Al3NdBaO7 in Cmm2, #35 was studied in HSE06 (remark: 4f levels left out), where its calculated least direct gap equals 6.12 eV.
BeMo in Cmcm, #63 was studied in G₀W₀@r2SCAN, where its lifetime of electrons at 2 eV by G0W0 equals 13.1 fs, its inelastic mean free path of electrons at 2 eV by G0W0 equals 5.7 nm, its inelastic mean free path of electrons at 5 eV by G0W0 equals 1.6 nm, its lifetime of holes at 2 eV by G0W0 equals 11.1 fs and its inelastic mean free path of holes at 2 eV by G0W0 equals 3.2 nm.